PBE0 run on CdPSeS₂ in C2/m finished: calculated VBM–CBM gap = 3.26 eV
HSE06 hybrid DFT run on PtCuF₆ in R3̄, +1% axial strain in the [0001] direction finished: net spin moment = 0.12 Bohr magnetons per atom
DFT (PBEsol) run on ordered BaMgSe₁.₅S₀.₅ in Pmm2 finished: B0 = 47 GPa
DFT (PBEsol) run on NaSrN in Cmcm finished: mean atomic volume = 17.6 Å³/atom
PET-OMAD-S (machine-learned potential) run on Zn₃Cd₃S₂Te₄ in P3m1, +1.12% [11̄00]/[0001] shear strain finished: elastic strain energy = 0.180 meV per atom, shear stress σs = 0.184 GPa
DFT (PBEsol) run on CdZnSSe in P3m1 (remark: without LO-TO splitting) finished: highest-frequency Γ mode without LO–TO splitting = 326 1/cm
MACE-MPA-0 (machine-learned potential) run on Ti6Al2C in Fm-3m finished: mean atomic volume = 15.3 Å³/atom
r2SCAN meta-GGA run on A15 Mo finished: e-ph coupling constant = 0.424, 300 K electron mean free path = 6.160 nm; vs experimental value: Mo (phase not stated): electron–phonon coupling constant 0.41 (empirical value)
DD-RSH-CAM run on ordered Ga₀.₆₂₅Al₀.₃₇₅P in R3m finished: calculated VBM–CBM gap = 2.17 eV
PET-OMat-S (machine-learned potential) run on Al₂ZnV in I4̄m2 finished: mean atomic volume = 14.6 Å³/atom
DFT (PBEsol) run on CuTi₅ in Cmmm finished: near-Fermi-level density of states (DOS, window half-width ≈ 0.2 eV) = 1.581 states/eV per atom, Voigt–Reuss–Hill shear modulus = 35.59 GPa, polycrystalline Young's modulus (Hill) = 96.89 GPa, Poisson's ratio (Voigt–Reuss–Hill average) = 0.361, polycrystalline longitudinal elastic wave velocity vl = 5.554 km/s, vt (polycrystal) = 2.588 km/s
DFT (PBEsol) run on NaCsS in P6̄m2 finished: orientationally averaged effective hole mass (harmonic average) = 0.732 m_0, Voigt–Reuss–Hill shear modulus = 10.09 GPa, polycrystalline Young's modulus (Hill) = 26.03 GPa, stiffness matrix element C11 = 43.52 GPa, stiffness matrix element C12 = 23.16 GPa